{"formula": "β-Si3N4 (0001) surface without adsorbates", "case": "N atom (in C6H18N3Si; bonded to 2 C and Si, and to Si of the surface; N-C 1.49 Å, N-Si 2.09 Å, N-surface Si 1.80 Å) of reacted SiH(NMe2)3 (split into C6H18N3Si (on N and Si) and H (on N)), coverage 0.67 per nm²", "xc": "PBEsol ΔSCF on r2SCAN+rVV10 geometries", "remark": "its lab check passed, but had no case like this; the surface is metastable, as it has a lower form; other products may be lower", "N 1s binding energy (referenced to the vacuum level of the adsorbate-free surface, calibrated to one measured line) [eV]": 405.09, "N 1s CLS relative to the substrate component [eV]": 2.27}